Simulation summary

SiH2Cl adsorbed on the CO-precovered (8.6 nm⁻²), Ni/Si-terminated NiSi(111) surface, slab cell with a surface area of 1.16 nm²
functional: optB88-vdW//rev-vdW-DF2
remark: the same calculation in rev-vdW-DF2 missed its lab check on clean surfaces; the layer rearranges into a higher form than its reference, and a lower one may exist
E_f [SiH4(g)/HCl(g)/H2(g) reference]: -1.17 eV
shift in adsorption energy vs. the clean surface (positive if weaker): 0.66 eV

vacant oxygen site near the boundary between amorphous SiO2 and the (010) face of β-phase Ga2O3, 1.5 Å into the amorphous SiO2 from interface 1, at a site bonded to 2 Si, Fermi level at the VBM of β-Ga2O3, against O2 molecules
functional: DFT-r2SCAN
remark: one site in one model; not checked against measurements
ΔHf (q = 0): 5.50 eV

Cl interstitial in amorphous In-Ga-Zn-O (In:Ga:Zn = 3:1:1), for EF at the CB minimum and ½Cl2 as the reservoir, at the position where Cl settles at charge -1 as chloride, with bond distances of 2.47 Å to Ga and of 2.68 and 2.92 Å to In
functional: HSE06 (relaxed in HSE06)
remark: a learned potential made the glass; not checked against measurements; one site in one model
charged-state formation energy (q = -1): 0.11 eV

SiH3SiH2SiH2 adsorbed on the Si/Ti-terminated Ti5Si3(0001) surface
functional: optB88-vdW//rev-vdW-DF2
remark: the same calculation in rev-vdW-DF2 missed its lab check; the program warned about an electronic state; an adsorbate has partly split; some starts fell apart, so it may be short-lived
energy of formation from SiH4(g) and H2(g): -2.73 eV